Calculated properties

Co1 Fe5 Mn3 (Imm2) was studied in MEAM (force field), where its Θ_D (elastic) equals 434.3 K. Substitutional As on the Te site (As_Te) in palladium monotelluride (R-3m) (1-in-14 replacement) was studied in r²SCAN+rVV10, where its lattice parameter a equals 3.992 Å, its unit cell dimension c equals 19.42 Å, its average of the 3 shortest interatomic distances from the doping site equals 2.440 Å and its volumetric strain based on volume per atom equals -1.365 %. Within HSE06+D3, a sheet of 16H polytype of CdI2 (P63mc) (3 layers) is found to have an E_vac − E_CBM of 3.62 eV. Within GGA-PBEsol, neutral Mn on the Ni site (Mn_Ni) in double perovskite Bi2MnNiO6 (P21/c) (40-atom simulation cell) (remark: doubtful: the moment doesn't fit the electron count, so bands are partly filled on this k-mesh) is found to have a cell spin magnetic moment of 22.18 μB and a largest atomic spin magnetic moment of 3.380 μB. a (10-10)-oriented Cu2 Ni1 surface (P-3m1) (10.8-Å-thick slab) was studied in HSE (remark: doubtful: it includes the strain energy of another functional's geometry), where its E_surf equals 1.75 J/m^2. a (100)-oriented Al1 Ca1 Mg1 Pt2 surface (I-4m2) (6.1-Å-thick slab) was studied in GGA-PBEsol (remark: doubtful), where its electron work function equals 3.88 eV. Within GGA-PBEsol, substitutional In on the Sn site (In_Sn) (7-fold site) in Ru3 Sn7 (Im-3m) (1-in-28 replacement) (remark: doubtful) is found to have an energy of substitution of 0.66 eV. Within PET-MAD-S 1.6 (machine-learned potential), substitutional In on the Ga site (In_Ga) (site 4 of 5) in Al3 Ga5 N5 P3 (P3m1) (1-in-15 replacement) is found to have an energy of substitution of 1.67 eV. Within GGA-PBEsol, a (110)-oriented gallium niobate surface (Pnc2) (8.5-Å-thick slab) is found to have an ionization energy of 8.22 eV. A neutral vacant Nb site (Va_Nb) (site 1 of 2) in C4 Nb2 Si1 Ti1 (P3m1) (32-site supercell, all Δμ = 0 relative to the elemental phases) was studied in revTPSS (remark: doubtful: it includes the strain energy of another functional's geometry), where its defect formation energy equals 3.83 eV. Within HSE03, a (100)-oriented Ba1 Nb2 O8 Sn1 surface (C2/m) (13.5-Å-thick slab) (remark: doubtful: it includes the strain energy of another functional's geometry) is found to have an E_surf of 1.68 J/m^2. Within r²SCAN+SOC, a (0001)-oriented Pt2 Te1 surface (P63/mmc) (13.0-Å-thick slab) is found to have an electron work function of 4.90 eV. SrAu2Zn2 (P4/nmm) was studied in PET-OMat-S (machine-learned potential), where its elastic stiffness constant C44 equals 9.10 GPa, its Poisson's ratio (Hill) equals 0.420, its polycrystalline longitudinal sound velocity equals 2.864 km/s, its speed of sound (shear waves, polycrystal) equals 1.066 km/s and its Θ_D (elastic) equals 128.4 K. Neutral Cr on the Ti site (Cr_Ti) in C1 Cr2 N3 Ti2 (R-3m) (32-atom simulation cell) was studied in PBEsol+DMFT, where its largest lasting magnetic moment of any d shell in the paramagnetic regime equals 2.380 μB and its highest instantaneous on-site magnetic moment of the d electrons equals 2.800 μB. Within HSE, NiTe (R3m) is found to have a calculated energy band gap of 0.00 eV. Within TASK, a neutral Mg vacancy (site 3 of 3) in Mg3InAlO6 (R3m) (33-atom cell) is found to have a calculated maximum gap around the Fermi energy of 3.979 eV and a calculated energy of the lowest unoccupied state relative to the highest occupied state of 0.000 eV. Within r²SCAN, Co8 Fe4 Ga1 In3 (Pm-3m) is found to have a formation energy from the elements of -0.05 eV atom⁻¹. Within HSE12, a (010)-oriented potassium cyanide surface (Cc) (6.5-Å-thick slab) is found to have an ionization energy of 7.29 eV. Within MS0, As substituting for O (site 3 of 4) in Bi2Al4O9 (Pbam) (1 in 18) (remark: doubtful: it includes the strain energy of another functional's geometry) is found to have an energy of substitution of 7.99 eV. Substitutional P on the Ga site (P_Ga) in α-gallium oxide (R-3c) (1-in-16 replacement) was studied in HISS (remark: doubtful), where its calculated maximum gap around the Fermi energy equals 3.019 eV. In experiments on undoped Ga2O3 (α, corundum, R-3c), the band gap is 5.1 eV. Within HSE, O6 Sc3 Zr1 (P21/m) is found to have a DOS within ~0.4 eV of E_F of 0.046 states/eV per atom. Within MACE-MPA-0 (machine-learned potential), a neutral vacant Pt site (Va_Pt) (site 1 of 3) in Ag3 Pt5 (Cm) (32-atom cell, Pt-rich growth conditions) is found to have a defect formation energy of 1.15 eV. Within r²SCAN+SOC, substitutional Hf on the Nb site (Hf_Nb) in Mo5 Nb2 Ta1 (I4/mmm) (1-in-8 replacement) (remark: doubtful: it includes the strain energy of another functional's geometry) is found to have an energy of substitution of 0.28 eV. Within GGA-PBEsol, neutral Co on the Ti site (Co_Ti) in Co1 Ni2 Si4 Ti2 (P-3m1) (36-atom simulation cell) is found to have a DOS within ~0.4 eV of E_F of 0.400 states/eV per atom, a spin polarization near the Fermi level of 3.43 %, a cell spin magnetic moment of 1.013 μB and a largest atomic spin magnetic moment of 1.118 μB. Within HISS+SOC, a (010)-oriented cesium tribromide surface (Pnma) (6.5-Å-thick slab) is found to have an E_vac − E_CBM of 3.45 eV. The (010) surface of Au5Cu (Amm2) (7.1 Å film) was studied in GGA-PBEsol, where its DOS within ~0.2 eV of E_F equals 0.337 states/eV per atom. Within PET-OMat-S (machine-learned potential), Ag12 Sb3 Sn1 (Fmm2) is found to have a formation energy from the elements of 0.01 eV atom⁻¹. Within r²SCAN, AgZn4In (F-43m) (remark: doubtful) is found to have a DOS within ~0.4 eV of E_F of 0.338 states/eV per atom. Within MS-PBEl, a neutral O interstitial in SrNiCuSi (P-6m2) (32-atom cell) is found to have a DOS within ~0.4 eV of E_F of 0.430 states/eV per atom. A (110)-oriented film of Co1 Ir2 Zn1 (approximately 8 Å thick, with Fe on the outermost Co sites) was studied in r²SCAN (remark: doubtful), where its electron work function equals 5.04 eV. Within SCAN+rVV10, neutral In on the Mg site (In_Mg) in In1 Mg3 Rh3 (R-3m) (28-atom simulation cell) is found to have a DOS within ~0.4 eV of E_F of 0.267 states/eV per atom. A neutral P vacancy (next to 4 Sc, 4 Ti and 1 Zr) in ScZrTi2P2 (I4mm) (30-atom cell, from the pure elements) was studied in HSE (remark: doubtful: it includes the strain energy of another functional's geometry), where its defect formation energy equals 5.13 eV.